Computed values

Q: What does r²SCAN give for Ge<sub>2</sub>Li<sub>5</sub>Zn<sub>2</sub> (P-3m1, no. 164)?
A: The volume is 14.2 Å³ per atom.

Q: What does r²SCAN give for a MgRh<sub>3</sub>(121) slab (Imm2, no. 44)?
A: The surface energy is 2.00 J/m².

Q: What does r²SCAN give for a La<sub>2</sub>MgRu<sub>2</sub>(111) slab (C2/c, no. 15)?
A: The work function is 2.62 eV.

Task: estimate the a search for hops corrected in HSE06 (with a learned potential, which alone relaxed some or all structures) result for rock salt calcia (Fm-3m, no. 225) (ion: Li, by: interstitial, directions: 1).
Answer: migration barrier for interstitial Li along the easiest path, by HSE06 1.139 eV

Task: estimate the r²SCAN result for a B2 HfRh(210) slab.
Answer: work function 3.80 eV

Q: What does r²SCAN give for AlAs<sub>7</sub>F<sub>48</sub>In<sub>8</sub> (R-3, no. 148)?
A: The density is 4.19 g/cm³, the energy above competing phases is 307 meV/atom and the cohesive energy is 3.63 eV/atom.

Task: estimate the r²SCAN result for rock-salt ScBi (Fm-3m).
Answer: density 7.77 g/cm³, cohesive energy 3.99 eV/atom and states at Fermi level 0.153 per eV per atom

Q: What does r2SCAN+rVV10 give for the (13-41) surface of Cs6SI4 (R-3c)?
A: The surface energy is 0.21 J/m².